Simulation summary

- hafnon (hafnium orthosilicate), Sn incorporated on the Hf sublattice, spin-polarized, total moment 1 μB at charge state +1 and 0 μB at charge state 0: HISS (remark: such values missed their lab check) vertical transition energy for radiative electron capture, initial charge state +1 5.94 eV, vertical optical transition energy for hole ionization at q = +1 2.26 eV
- beta-Ga2O3 (space group C2/m), Br on O's site, on the O site with 3 Ga neighbours at a mean 1.91 Å, net spin 0 μB at charge +3 and 1 μB at charge +2: HISS (remark: one charge is never the lowest (negative U); such values missed their lab check) vertical transition energy for radiative electron capture, initial charge state +3 1.26 eV
- HfZrO4 (space group Pc), Si on Hf's site next to a vacancy of O, on the O site with 2 Hf + 1 Zr neighbours at a mean 2.11 Å, net spin 0 μB at charge +2 and 1 μB at charge +1: HISS (remark: one charge is never the lowest (negative U); the host also self-traps holes; such values missed their lab check) vertical photoluminescence energy for hole capture at charge +1 3.48 eV, vertical optical transition energy for hole ionization at q = +2 6.15 eV
- monoclinic zirconium dioxide, As incorporated on the O sublattice, O site type: 4 × Zr at mean 2.21 Å, spin polarization 0 μB at q = +5 and 1 μB at q = +4, metastable minimum used for q = +5: HSE06 hybrid DFT (remark: it has rearranged away from the named sites; one charge is never the lowest (negative U); an unsure charge correction; the host also self-traps holes; such energies were too low in their lab check) vertical photoluminescence energy for hole capture at charge +4 0.17 eV, vertical optical transition energy for hole ionization at q = +5 4.46 eV
- alpha-aluminum oxide (space group R-3c), defect pair of C incorporated on the O sublattice and a vacancy on the O sublattice, total magnetic moment 1 μB for q = +1 and 0 μB for q = 0, metastable configuration at q = +1: HISS (remark: such values missed their lab check) vertical transition energy for radiative electron capture, initial charge state +1 3.38 eV, vertical photoionization energy for electron emission from charge state 0 6.07 eV, vertical photoluminescence energy for hole capture at charge 0 3.38 eV, vertical optical transition energy for hole ionization at q = +1 6.06 eV
- bixbyite indium(III) oxide, Ir incorporated on the In sublattice, In site in a shell of 6 O, mean radius 2.18 Å, charge states +2 and +1 with net moments of 2 μB and 1 μB respectively: r2SCAN meta-GGA (remark: such energies were too low in their lab check) vertical transition energy for radiative electron capture, initial charge state +2 0.33 eV, vertical photoionization energy for electron emission from charge state +1 1.57 eV
- InGaZnO4 (IGZO) (space group P2/m), defect pair of Al incorporated on the Zn sublattice and a vacancy on the In sublattice, cation-ordered structure, In site coordinated by 6 O, average distance 2.19 Å, total magnetic moment 1 μB for q = -1 and 0 μB for q = -2: HISS (remark: such values missed their lab check) vertical transition energy for radiative electron capture, initial charge state -1 0.79 eV, vertical photoionization energy for electron emission from charge state -2 3.45 eV, vertical photoluminescence energy for hole capture at charge -2 0.60 eV, vertical optical transition energy for hole ionization at q = -1 3.25 eV
- diamond (carbon), Se substitutional, spin-polarized, total moment 0 μB at charge state +2 and 1 μB at charge state +1: HSE06 hybrid DFT (remark: such energies were too low in their lab check) vertical transition energy for radiative electron capture, initial charge state +2 1.86 eV, vertical photoionization energy for electron emission from charge state +1 3.04 eV, vertical photoluminescence energy for hole capture at charge +1 2.26 eV, vertical optical transition energy for hole ionization at q = +2 3.43 eV
- ferroelectric orthorhombic hafnia, C incorporated on the O sublattice, O site in a shell of 4 Hf, mean radius 2.18 Å, charge states -1 and -2 with net moments of 1 μB and 0 μB respectively: HISS (remark: such values missed their lab check) vertical transition energy for radiative electron capture, initial charge state -1 2.00 eV, vertical photoionization energy for electron emission from charge state -2 4.28 eV, vertical photoluminescence energy for hole capture at charge -2 2.69 eV, vertical optical transition energy for hole ionization at q = -1 4.97 eV
- alpha-quartz silicon dioxide, defect pair of As incorporated on the Si sublattice and C incorporated on the O sublattice, total magnetic moment 2 μB for q = +3 and 1 μB for q = +2, metastable configuration at q = +2: HSE06 hybrid DFT (remark: it has rearranged away from the named sites; one charge is never the lowest (negative U); the same atoms are lower as another defect; the spin is unsure; the pair isn't bound at some charges; an unsure charge correction; such energies were too low in their lab check) vertical transition energy for radiative electron capture, initial charge state +3 5.32 eV, vertical optical transition energy for hole ionization at q = +3 2.50 eV
- α-quartz germania (space group P3121), Mg incorporated on the Ge sublattice, spin-polarized, total moment 1 μB at charge state -1 and 0 μB at charge state -2: DD-r2SCAN (remark: such values missed their lab check) vertical transition energy for radiative electron capture, initial charge state -1 2.10 eV, vertical photoionization energy for electron emission from charge state -2 4.93 eV, vertical photoluminescence energy for hole capture at charge -2 2.89 eV, vertical optical transition energy for hole ionization at q = -1 5.72 eV
- zinc-blende Si0.5Ge0.5, defect pair of an interstitial H atom and an interstitial O atom, atomically ordered alloy, net magnetization 1 μB/cell (q = 0), 0 μB/cell (q = -1): r2SCAN meta-GGA (remark: one charge is never the lowest (negative U); such energies were too low in their lab check) vertical transition energy for radiative electron capture, initial charge state 0 0.10 eV, vertical optical transition energy for hole ionization at q = 0 0.68 eV